With DFT (LDA), we obtain for HfAlN (space group Pmn21) a density of states within about 0.4 eV of the Fermi level of 0.254 states/eV per atom.